Simulation summary

formula & space group & system & functional & remark & result \\
\hline
otherwise clean InP(001) with the (2×4) mixed-dimer reconstruction & - & reaction C(CH3)3* → H* + CH2C(CH3)2(g) (β-hydride elimination; the group's β H atom goes to a surface P atom that is bonded to its site) at the two atoms of one dimer (In-C(CH3)3 and bare P), 2.77 nm² cell & transition-state theory on HSE06-D3(BJ)//r2SCAN+rVV10 & not checked against measurements & log10(k/s⁻¹) at 400 °C 4.9; log10(k/s⁻¹) at 550 °C 6.3; log10(k/s⁻¹) at 700 °C 7.4 \\
gas-phase conversion of BBr$_{2}$Cl to BBrCl$_{2}$ via protonolysis by HCl with release of HBr & - & - & r2SCAN-D4//ωB97X-D3(BJ) & - & ΔH$_{r}$(T = 298 K) -11.8 kJ mol⁻¹ \\
bare (111)-oriented Ir & - & band of the umbrella of CH3 bonded to Ir (one mode per cell) at the reacting site before the step Me* + H* → CH4 (earlier: CH4 dissociates at a bond to H), 1.0 nm² cell & r2SCAN+rVV10 & such values missed their lab check in r2SCAN+rVV10 & harm. freq. 1202 cm-1; harmonic wavenumber with deuterium substituted for hydrogen 914 cm-1 \\
initially bare bixbyite Y2O3(111), after replacing 9.3 O per nm² by S & - & 1.94 nm² cell & RPBE//r2SCAN+rVV10 & a rebuilt layer, which a real surface needn't reach & vacuum potential energy step change from the unmodified surface, relative to the deep-slab potential 1.50 eV \\
B substituting for Si near the interface between Si$_{3}$N$_{4}$ and Si(001) & - & 0.7 Å into the Si from interface 1 & HISS & one site in one model; includes a wider rearrangement of the stack; the same calculation in HSE06 missed its lab check & defect level (+1/0) above E$_{V}$ of silicon 0.50 eV; defect level (0/-1) above E$_{V}$ of silicon 0.75 eV \\
Fe4 cluster adsorbed on monolayer WS$_{2}$ & - & lowest form found, unreacted with the surface & r2SCAN+rVV10 & this method missed its lab check & energy per atom to break the cluster up completely into isolated adatoms on the surface 0.89 eV; energy per metal atom referenced to the bulk phase of the metal 2.35 eV; binding energy per atom relative to free atoms (positive = bound) 2.54 eV \\
La_i in a-SiCN:H ([H] = 21 at.%) & - & charge +1, mean over cells & r²SCAN & not checked against measurements; the glass is a bond-switching model; the guest binds to a flaw of the glass in some cells; a lower path may be missing; the glass settles at the lowest site, which raises the barrier & diffusion barrier for 10 Å of travel starting at the global-minimum site 4.22 eV \\
4H-SiC & P63mc & C on Si's site next to P on Si's site, on the quasi-cubic site of Si and the quasi-cubic site of Si, net spin 1 μB at charge 0 and 0 μB at charge -1 & r²SCAN & one charge is never the lowest (negative U); from an extrapolated curve; such barriers missed their lab check, and real ones can be far lower & classical hole-capture energy barrier from the crossing of the configuration-coordinate curves, initial charge -1 0.87 eV \\
MgO & Fm-3m & Au on Mg's site, net spin 1 μB at charge 0 and 0 μB at charge -1 & DD-r2SCAN & such barriers missed their lab check, and real ones can be far lower & ΔE$_{b}$ for electron capture, q = 0 (classical, from potential energy curves along the configuration coordinate) 1.02 eV; Marcus barrier for conduction-band electron capture by the 0 charge state 1.16 eV; nonradiative hole capture barrier in the Marcus approximation, charge state -1 before capture 1.56 eV \\
CoSi$_{2}$(111) without adsorbates, its outer trilayer consisting of one Co plane between two Si planes & - & I atom (bonded to Si) of intact adsorbed SiI4, coverage 0.91 per nm² & r2SCAN+rVV10 & at best metastable, as a reacted form is lower & internuclear distance of the iodine-silicon bond 2.52 Å; vertical distance above the highest heavy atom of the adsorbate-free surface 4.9 Å \\
TS geometry for migration of atomic oxygen into the NiAl(100) surface terminated by Al & - & 1.5 O atoms/nm², between its most stable site on the surface and that up to 2.15 Å deep & rev-vdW-DF2 & run without spin, though it may be magnetic & lower frequency of the two O modes orthogonal to the reaction coordinate in a rigid host 240 cm-1; vibrational wavenumber of O in the frozen host (upper of two modes normal to the path) 518 cm-1 \\
the reaction Rh(hfac)(CO)2* → Rh(CO)2* + hfac* on Rh(111) precovered with 2.5 I per nm² & - & 1.57 nm² cell, hfac: hexafluoroacetylacetonate & harmonic transition-state theory on optB88-vdW//rev-vdW-DF2 & the same calculation in rev-vdW-DF2 missed its lab check on clean surfaces' barriers; a ligand is bound by another atom than usual; the barrier may be too high, as the path starts above the reactants' lowest state & log10 of the reverse reaction rate per site in s⁻¹ at unit coverages and 300 °C 4.9 \\
ALD surface step MoCl$_{5}$* + B* → MoCl$_{4}$* + BCl* on Mo(321) with 16.2 nm⁻² of preadsorbed B & - & 1.11 nm² cell & RPBE//rev-vdW-DF2 & it may split as it lands; the search may have missed a lower arrangement of the layer & E$_{TS}$ − E$_{IS}$, with the reactants adsorbed separately as the initial state 0.57 eV \\
monoclinic ZrO$_{2}$($\bar{1}$11) hydroxylated to 4.5 bridged OH groups/nm² & - & surface Zr atom (bonded to 6 O, and to N of the adsorbate; 1.6 Å below the adsorbate-free surface's top heavy atom) beside intact adsorbed SiH2(NHtBu)2, coverage 0.75 per nm² & HSE06 ΔSCF on r2SCAN+rVV10 geometries & its lab check passed, but had no case like this; its calibration, in a metal, may not carry over; a bond of the surface opens; less sure for a transition metal in a compound & Zr 3d5/2 BE (vs. E$_{vac}$ of the adsorbate-free surface, one-point calibration to experiment) 185.94 eV \\
orthorhombic Si$_{2}$CN$_{4}$ & Aea2 & $\mathrm{Hf_{Si}}$ & r²SCAN & - & nearest-neighbour Hf–N distance, charge state 0 2.00 Å; off-centre displacement of the Hf atom at charge 0 0.28 Å; nearest-neighbour Hf–N distance, charge state -2 1.98 Å; off-centre displacement of the Hf atom at charge -2 0.49 Å \\
HfO2 & Pca21 & Al on Hf's site next to a vacancy of O, charge +2, spin 1/2, on the O site with 4 Hf at a mean 2.18 Å, about C1 symmetry, nucleus: Hf with 7 O at 2.04 to 2.50 Å, 2.5 Å from the atom with the most spin & DD-PBE0 on HSE06 geometries & the electron may be partly the host's own; the isotropic part lacks core polarization & Hf-177 isotropic HFCC -8.16 MHz; ¹⁷⁷Hf anisotropic hyperfine parameter b (A∥ = a + 2b) 0.35 MHz \\